DFT results

single Mo atom adsorbed on the Au(111) surface at a biaxial tensile strain of 1.5%
functional: transition-state theory on r²SCAN+rVV10
remark: not checked against measurements; the prefactor is assumed, and may be tenfold off
site-exchange rate per path with a top-layer atom, 25 °C: 480 s⁻¹
site-exchange rate per path with a top-layer atom, 100 °C: 41000 s⁻¹
site-exchange rate per path with a top-layer atom, 250 °C: 6.5e+06 s⁻¹
site-exchange rate per path with a top-layer atom, 400 °C: 1.1e+08 s⁻¹